ZrTaSb (Pnma), (001) surface
functional: r2SCAN
work function: 4.0 eV

Co₄Fe₅ (I4/mmm)
functional: r2SCAN, from the optical spectrum
plasma energy of the free electrons: 6.71 eV

InO₆Y₃ (Pnnm)
functional: Boltzmann equation in r2SCAN
share of the lattice thermal conductivity that is tunnelling between modes at 300 K by the Boltzmann equation in r2SCAN: 18.37 %
ratio of the best direction's lattice thermal conductivity to the worst's at 300 K by the Boltzmann equation in r2SCAN: 3.64
lattice thermal conductivity in r2SCAN at 300 K in the worst direction: 1.99 W/(m K)
mean width of the phonons, as a share of their frequency, at 300 K by the Boltzmann equation in r2SCAN: 2.60 %
mean lattice thermal conductivity at 300 K by the Boltzmann equation in r2SCAN: 3.86 W/(m K)

Cu₇Li₂Zn₃ (Fmmm)
functional: r2SCAN
mean ε2 of the transitions between bands from 800 to 2500 nm: 25.3
mean absorption of a small sphere in water from 700 to 1350 nm: 0.9 μm² per μm³
mean absorption of a small sphere in water from 400 to 700 nm: 31.6 μm² per μm³

ordered W₀.₇₅Mo₀.₂₅Se₂ (P6̄m2)
functional: DD-r2SCANH with spin-orbit coupling
excess of the least direct gap over the band gap by DD-r2SCANH: 0.07 eV

AsInPd₂ (P2₁/c)
functional: r2SCAN
root-mean-square Fermi velocity: 6.10 10⁵ m/s

H₆Li₄Os (R3̄c), temperature: 300
functional: HSE06
lattice thermal conductivity in its best direction at 300 K by the Boltzmann equation in HSE06: 5.34 W/(m K)
mean lattice thermal conductivity with one isotope of each element at 300 K by the Boltzmann equation in HSE06: 4.36 W/(m K)
share of the heat-carrying phonons' scattering that is by four-phonon collisions at 300 K by the Boltzmann equation in HSE06: 9.3 %
free path beyond which half of the heat is carried at 300 K by the Boltzmann equation in HSE06: 18.1 nm
lattice thermal conductivity along a at 300 K by the Boltzmann equation in HSE06: 3.78 W/(m K)
lattice thermal conductivity along b at 300 K by the Boltzmann equation in HSE06: 3.78 W/(m K)

RbW2O6 (R3m), (10-11) surface
functional: r2SCAN
surface energy: 0.7 J/m2

As₃NdTh₂ (Immm)
functional: r2SCAN+rVV10
remark: 4f moments left out
net magnetic moment: 0.0 μB/atom

Ag₂Mg₉Na (I4₁/amd)
functional: r2SCAN
volume: 23 Å³/atom

GeS₄Sr₂ (Ama2)
functional: r2SCAN
bulk modulus: 37 GPa

Cu₂NiO₅Si (C2/c), temperature: 300
functional: Boltzmann equation in r2SCAN+U
remark: without scattering by spins
mean lattice thermal conductivity at 300 K by the Boltzmann equation in r2SCAN+U: 2.59 W/(m K)
lattice thermal conductivity in its worst direction at 300 K by the Boltzmann equation in r2SCAN+U: 1.89 W/(m K)
ratio of the best direction's lattice thermal conductivity to the worst's at 300 K by the Boltzmann equation in r2SCAN+U: 1.93